Simulation summary

According to r²SCAN, hexagonal titanium zinc oxide Ti2ZnO (P63/mmc) has a shear modulus of elasticity of 88.9 GPa and a Young's modulus of elasticity of 224 GPa.
According to r²SCAN, Hf14Ge3N12 (P-6m2) has a shear modulus of elasticity of 124 GPa and a Young's modulus of elasticity of 315 GPa.
At the r2SCAN+D4 level, orthorhombic Bi2 S2 Te1 (Pnma) shows a shear modulus of elasticity of 14 GPa and a Young's modulus of elasticity of 37 GPa.
At the r²SCAN level, monoclinic B6 Bi4 O15 (C2/c) shows a shear modulus of elasticity of 66 GPa and a Young's modulus of elasticity of 170 GPa.
At the r²SCAN level, hexagonal B3 C2 Cs1 N2 (P-6) shows a shear modulus of elasticity of 51 GPa and a Young's modulus of elasticity of 126 GPa.
At the r²SCAN level, tetragonal indium aluminum antimonide InAl3Sb4 (I-42m) shows a shear modulus of elasticity of 30 GPa and a Young's modulus of elasticity of 75 GPa.
According to r²SCAN, MgCu4Sn-type YMgNi4 has a shear modulus of elasticity of 63 GPa and a Young's modulus of elasticity of 163 GPa.
According to r²SCAN, orthorhombic titanium niobium nitride Ti3Nb2N6 (Cmmm) has a shear modulus of elasticity of 178 GPa and a Young's modulus of elasticity of 441 GPa.